Computed values

- monoclinic ordered HfS<sub>1.2</sub>Se<sub>0.8</sub> (space group Cm, No. 8), (001)-plane biaxial strain: -3%: PBE+D3(BJ) lattice constant a 30.57 Å, lattice constant b 3.540 Å, lattice constant c 5.991 Å, density 7.174 g/cm³, mean distance to the nearest neighbour 2.546 Å, shortest distance from Hf to its first shell of neighbours 2.508 Å
- hexagonal Br<sub>2</sub>ClCs<sub>3</sub> (space group P-6m2, No. 187): GGA-PBE lattice constant a 4.998 Å, lattice constant c 13.37 Å, density 3.409 g/cm³, mean distance to the nearest neighbour 3.629 Å
- Sn2GeSiO8 (space group C2/m): LDA lattice constant a 8.996 Å, lattice constant b 5.985 Å, lattice constant c 4.518 Å, density 6.365 g/cm³, mean distance to the nearest neighbour 1.849 Å, β of the conventional cell 91.08 °
- monoclinic ordered Hf<sub>0.25</sub>Ti<sub>0.75</sub>O<sub>2</sub> (space group Cm, No. 8), (001)-plane biaxial strain: -1.5%: GGA-PBE lattice constant a 12.46 Å, lattice constant b 3.801 Å, lattice constant c 8.897 Å, density 4.896 g/cm³, mean distance to the nearest neighbour 1.855 Å, shortest distance from Ti to its first shell of neighbours 1.748 Å
- tetragonal O<sub>6</sub>Sr<sub>2</sub>TiZr (space group I4/m, No. 87): r²SCAN lattice constant a 5.651 Å, lattice constant c 8.113 Å, density 5.260 g/cm³, mean distance to the nearest neighbour 2.111 Å, shortest distance from Ti to its first shell of neighbours 1.967 Å, longest distance from Ti to its first shell of neighbours 1.971 Å
- trigonal SSe<sub>7</sub>SnW<sub>3</sub> (space group P3m1, No. 156), (0001)-plane biaxial strain: -1.6%: PBE+D3(BJ) lattice constant a 3.249 Å, lattice constant c 26.30 Å, density 8.668 g/cm³, mean distance to the nearest neighbour 2.578 Å, shortest distance from Sn to its first shell of neighbours 2.794 Å, longest distance from Sn to its first shell of neighbours 2.797 Å
- monoclinic cuprous chromite (space group C2/m, No. 12), (001)-plane biaxial strain: -0.5%: GGA-PBEsol lattice constant a 4.906 Å, lattice constant b 2.944 Å, lattice constant c 5.976 Å, density 5.876 g/cm³, mean distance to the nearest neighbour 1.873 Å, shortest distance from Cu to its first shell of neighbours 1.841 Å
- hexagonal GaInSSe (space group P-6m2, No. 187), ε_[1-100] = -2%, uniaxial: PBE+D3(BJ) lattice constant a 3.755 Å, lattice constant c 16.18 Å, density 4.905 g/cm³, mean distance to the nearest neighbour 2.495 Å, shortest distance from In to its first shell of neighbours 2.604 Å, longest distance from In to its first shell of neighbours 2.776 Å
- Zr2TaNbN4 (space group P-6m2), +1.5% biaxial strain in the (11-20) plane: GGA-PBE lattice constant a 3.096 Å, lattice constant c 11.32 Å, density 9.164 g/cm³, mean distance to the nearest neighbour 2.242 Å, shortest distance from Nb to its first shell of neighbours 2.224 Å, longest distance from Nb to its first shell of neighbours 2.248 Å
- germanium monosulfide, two-dimensional structure, uniaxial ε = -1.5% along the shortest lattice translation: GGA-PBE lattice constant a 3.583 Å, mean distance to the nearest neighbour 2.431 Å, height between the outermost atoms 2.584 Å, shortest distance from S to its first shell of neighbours 2.431 Å, longest distance from S to its first shell of neighbours 2.445 Å, transverse strain in the plane 2.082 %
- MnFe2 (space group Fmmm): GGA-PBE lattice constant a 2.796 Å, lattice constant b 3.985 Å, lattice constant c 12.06 Å, density 8.233 g/cm³, mean distance to the nearest neighbour 2.434 Å, shortest distance from Fe to its first shell of neighbours 2.434 Å
- monoclinic InN<sub>4</sub>ScY<sub>2</sub> (space group Cm, No. 8): GGA-PBEsol lattice constant a 11.02 Å, lattice constant b 3.344 Å, lattice constant c 5.773 Å, density 6.223 g/cm³, mean distance to the nearest neighbour 2.295 Å, β of the conventional cell 99.20 °
- rhombohedral ordered Mg<sub>0.6</sub>Zn<sub>0.4</sub>O (space group R-3m, No. 166), ε_[0001] = +3%, uniaxial: GGA-PBEsol lattice constant a 2.982 Å, lattice constant c 37.63 Å, density 4.876 g/cm³, mean distance to the nearest neighbour 2.121 Å, shortest distance from Mg to its first shell of neighbours 2.111 Å, longest distance from Mg to its first shell of neighbours 2.127 Å
- PbZn3Se2Te2 (space group Cm), -1.2% biaxial strain in the (010) plane: GGA-PBEsol lattice constant a 15.30 Å, lattice constant b 4.214 Å, lattice constant c 7.146 Å, density 6.215 g/cm³, mean distance to the nearest neighbour 2.546 Å, shortest distance from Se to its first shell of neighbours 2.419 Å
- low cristobalite (silica), ε_[110] = -2%, uniaxial: GGA-PBE lattice constant a 5.029 Å, lattice constant c 7.064 Å, density 2.234 g/cm³, mean distance to the nearest neighbour 1.636 Å, shortest distance from Si to its first shell of neighbours 1.636 Å, longest distance from Si to its first shell of neighbours 1.636 Å [observed: unstrained SiO2 (cristobalite, P41212): density = 2.3 g/cm³ (listed as specific gravity); unstrained SiO2 (low-cristobalite, P41212): a = 4.97, c = 6.94 Å]
- rhombohedral ordered CoSi<sub>0.25</sub>Ge<sub>0.75</sub> (space group R3, No. 146), (0001)-plane biaxial strain: +2%: GGA-PBEsol lattice constant a 6.543 Å, lattice constant c 7.692 Å, density 8.415 g/cm³, mean distance to the nearest neighbour 2.334 Å, shortest distance from Co to its first shell of neighbours 2.276 Å, longest distance from Co to its first shell of neighbours 2.857 Å